DFT results

When the (110) surface of Co2Pd2Ni3 [Imm2] (10.4 Å film) is calculated with DFT-LDA, the mean density of states in a window of roughly ±0.2 eV centred on E_F is 1.303 states/eV per atom, the spin polarization around the Fermi energy is -78.79 % and the largest atomic spin magnetic moment is 1.894 μ_B.
When CaZn2AlSi [Imm2] is calculated with DFT-LDA (remark: doubtful: it includes the strain energy of another functional's geometry), the ΔH_f is -0.36 eV/atom.